At the PBEsol ΔSCF on r2SCAN+rVV10 geometries level, a surface O atom (bonded to Hf, and to C of the adsorbate; level with the adsorbate-free surface's top heavy atom) beside intact adsorbed acetylacetone (enol) on hydroxylated monoclinic HfO2(-111) surface (2.3 terminal OH/nm², 2.3 bridging OH/nm²) (adsorbed at a surface density of 0.76 × 10¹⁴ per cm²) (remark: its lab check passed, but had no case like this; at best metastable, as a reacted form is lower; a bond of the surface opens) shows an EB(O 1s) (adsorbate-free surface E_vac = 0, calibrated to one experimental line) of 535.93 eV and an O 1s binding energy shift relative to the substrate peak of 0.58 eV. According to r2SCAN ΔSCF on r2SCAN+rVV10 geometries, a surface O atom (bonded to 3 Al, and to Hf of the adsorbate; 1.7 Å below the adsorbate-free surface's top heavy atom) beside intact adsorbed HfBr4 on a-Al2O3 with OH coverage of 7.2 nm⁻² (adsorbed at a surface density of 0.90 × 10¹⁴ per cm²) (remark: its lab check passed, but had no case like this; one small patch, and a learned potential made the glass; the surface is metastable, as it has a lower form; a bond of the surface opens) has an EB(O 1s) (adsorbate-free surface E_vac = 0, calibrated to one experimental line) of 535.93 eV, an O 1s binding energy shift relative to the substrate peak of -0.10 eV, a ΔBE_initial(O 1s) vs. substrate peak of 0.17 eV and a relaxation contribution to the O 1s chemical shift with respect to the substrate peak of -0.27 eV.